DFT results

crystal, symmetry, system, theory, surface formation energy [J/m^2]
InNi2Zr2, "P4/mbm, tetragonal", "(211)-oriented surface, spin polarization neglected", r2SCAN, 1.81